DFT results

Calculations on Cd MOF-74 with Ni on 3 of six sites and H on its rings with our DFT code (rVV10) yield a PH3 binding energy of 88.3 kJ/mol, a density of 1.31 g/cm3, a D_i of 11.6 Å and a diameter of the largest sphere that can pass through the pores of 11 Å.

Calculations on TlAcI (P-3m1) with vdW-DF-cx yield a formation energy from the elements of -0.92 eV per atom.

With DFT (r2SCAN), we obtain for Na8O5 (Cmmm, No. 65) a formation energy from the elements of -1.27 eV per atom.

Calculations on Cl|Si1Ge4Si1|NC at +2% strain with 24.5×10¹² holes per cm² with VASP (PBE, rigid bands) yield a Stark contribution to the band-gap shift of -45 meV, a V_gate of -2.67 V and a SiO₂-equivalent thickness of the total gate capacitance of 1.71 nm.

Calculations on CdNi8Ca3 (R-3m, No. 166) with DFT (r2SCAN) (remark: the magnetic order is undecided) yield a magnetization M of 0.21 μB/atom.

With DFT (r2SCAN), we obtain for Ir2RuSrB2 (Cmmm, No. 65) (no spin) a calculated E_gap of 0.00 eV.

Calculations on Th3AcN5 (R3m, No. 160) with DFT (r2SCAN) yield a density of 10.20 g/cm3 and an E_coh of 6.74 eV per atom.

Calculations on Zn(OH)2·H2O (P21/m, No. 11) with r2SCAN+rVV10 yield a density of 2.88 g/cm3, an E_hull (compound itself excluded from the hull) of 71 meV/atom and an E_coh of 3.59 eV per atom.